{"compound": "xenon(II) bromide", "space_group": "#26", "method": "r2SCAN+rVV10", "heat of formation [eV/atom]": -0.06}
{"compound": "CuDyGe3", "space_group": "#65", "method": "r2SCAN", "remark": "4f moments left out", "total magnetic moment per atom [μB per atom]": 0.00}
{"compound": "TaNb3N4", "space_group": "P-6m2", "method": "r2SCAN", "G [GPa]": 236, "Young's modulus [GPa]": 575}
{"compound": "ZrWO4", "space_group": "C2/m", "method": "r2SCAN", "total magnetic moment per atom [μB per atom]": 0.00}
{"compound": "Pt3MgO4(100) surface", "space_group": "#65", "method": "r2SCAN", "surface energy γ [J/m2]": 1.48}
{"compound": "Ta4Ge", "space_group": "#14", "method": "r2SCAN", "V/N [A^3/atom]": 17.6}
{"compound": "NiFe6Mn", "space_group": "#187", "method": "r2SCAN", "total magnetic moment per atom [μB per atom]": 1.64}
{"compound": "Al3KSi", "space_group": "#107", "method": "r2SCAN", "total magnetic moment per atom [μB per atom]": 0.00}
{"compound": "AlGeBi", "space_group": "P1", "method": "r2SCAN+rVV10", "calculated bandgap energy [eV]": 0.00}
{"compound": "Cu3BeO4", "space_group": "P42/mmc", "method": "PBE0", "V/N [A^3/atom]": 9.7}
{"compound": "Ga2MgGeO6", "space_group": "#15", "method": "r2SCAN", "heat of formation [eV/atom]": -2.20}
{"compound": "CoMo", "space_group": "#11", "method": "PBEsol", "remark": "the magnetic order is undecided", "total magnetic moment per atom [μB per atom]": 0.00}
{"compound": "CsLiGe2", "space_group": "Fd-3m", "system": "(100) surface", "method": "r2SCAN", "surface energy γ [J/m2]": 0.32}
{"compound": "OsMg2TlO6", "space_group": "#2", "method": "HSE06", "calculated minimum direct energy gap [eV]": 1.39, "density [g/cm^3]": 7.47}
{"compound": "Li5BO4(001) surface", "space_group": "#61", "method": "r2SCAN", "surface energy γ [J/m2]": 0.69}
{"compound": "Ti8Si", "space_group": "Fmmm", "method": "r2SCAN", "total magnetic moment per atom [μB per atom]": 0.06}